| compound | method | volume [Å³ per atom] |
|---|---|---|
| half-Heusler TaRuSb | r²SCAN | 19 |